3C-SiC, Be at the Si position, 3C polytype, charge -1, spin 1/2, about C3v symmetry, nucleus: C with 3 Si at 1.86 Å, with the most spin
functional: DD-PBE0 on HSE06 geometries
isotropic ¹³C hyperfine coupling a: 67.5 MHz
axial ¹³C hyperfine coupling b (A∥ = a + 2b): 50.6 MHz
net spin on the atom (in its Voronoi cell): 0.551 electrons

C in Fd-3m, Fe on C's site, charge +1, spin 1/2, about D2d symmetry, nucleus: C with 4 C at 1.54 Å, 3.56 Å from the atom with the most spin, mean of 2 alike
functional: PBEsol on HSE06 geometries
remark: not a gapped ground state in this method
isotropic ¹³C hyperfine coupling a: -0.01 MHz
axial ¹³C hyperfine coupling b (A∥ = a + 2b): 0.52 MHz
net spin on the atom (in its Voronoi cell): 0.002 electrons